compound; symmetry; case; method; shortest Br–Li bond length, q = 0 [angstrom]; Br displacement from the ideal lattice site, charge state 0 [angstrom]
ferroelectric LiTaO3; R3c; Br on O's site; r²SCAN; 2.27; 0.37